## LiCaSb [F4̄3m, no. 216]
r²SCAN+rVV10 results
compression modulus: 40 GPa

## scheelite-type YAsO₄
derived from a search for surface states (r²SCAN) results
semilocal Eg(surface)/Eg(bulk): 96 %

## ZnI2 [P1]
HSE06 hybrid DFT results
theoretical band gap Eg: 3.21 eV
expt.: ZnI2 (I41/acd): band gap 4.75 eV

## Zr₃Ta₃N [Fd3̄m, no. 227]
r2SCAN meta-GGA results
compression modulus: 160 GPa